r²SCAN predicts that As4Ca3Pd2 (C2/m) has a resistivity times mean free path along worst axis of 71.0 ×10⁻¹⁶ Ω m². r²SCAN predicts that CuGa4Rh3 (I4/mmm) has a colour CIELAB (L*) of 76, a colour CIELAB (a*) of 4, a colour CIELAB (b*) of 5 and a colour CIELAB (C*) of 7.